First-principles data

Within r2SCAN with half a core hole, an O atom (neighbours Ga at 1.81 Å (which has 4 O), Zn at 1.99 Å (4 O), In at 2.06 Å (4 O); 1.8 Å from the defect) at an O vacancy (charge +2; the missing O was bonded to 3 In and 1 Ga; nearest metals Ga at 2.1 Å, In at 2.4 Å, In at 2.4 Å, In at 2.6 Å and In at 3.1 Å) in low-density amorphous InGaZnO4 (5.53 g/cm³) (1 eV broadening, energies calibrated against the measured ZnO peak) (remark: such values missed their lab check; a learned potential made the glass) is found to have a photon energy at which the O K-edge absorption cross section first reaches 0.25 Mb of 531.64 eV, a spectral centroid E_c of the oxygen K-edge absorption in the range 528 to 548 eV of 538.82 eV, a 1st peak energy in O K-XANES (of 2 peaks) of 535.9 eV and an absorption peak position E_peak at the O K edge (peak 2 of 2) of 543.1 eV.